Calculated properties

| crystal | space group | functional | energy relative to the ordered I-4 structure [meV/atom] |
|---|---|---|---|
| ordered In0.5Ga0.25Al0.25N | I-42m | SevenNet-0 (machine-learned potential) | 30.77 |